Computed values

| Compound | Case | Method | Remark | Segregation energy from a substitutional site in bulk Cu (negative if bound) [eV] |
|---|---|---|---|---|
| Ni at the Σ5 (210)[001] symmetric tilt grain boundary in fcc Cu | substituting for Cu 1.7 Å from the boundary plane, one solute atom per 0.86 nm² | DFT-r2SCAN | this method missed its lab check | 0.09 |